First-principles data

- hexagonal La2O3 (P-3m1), Ge on La's site next to Si on La's site, charge +1, spin 1/2, about C1 symmetry, nucleus: La with 7 O at 2.31 to 3.01 Å, 4.88 Å from the atom with the most spin: r2SCAN on HSE06 geometries (remark: this charge is never the stable one; the isotropic part lacks core polarization) isotropic HFCC for lanthanum-139 15.4 MHz, anisotropic HF constant b of ¹³⁹La (defined by A∥ = a + 2b) 2.71 MHz